r2SCAN meta-GGA predicts that monoclinic Al<sub>6</sub>Sb<sub>2</sub>PAs<sub>3</sub> (space group Cm, #8) (remark: doubtful: it includes the strain energy of another functional's geometry) has an energy of mixing from Al2PAs and Al2SbAs in the R3m structure of 1.135 meV/atom.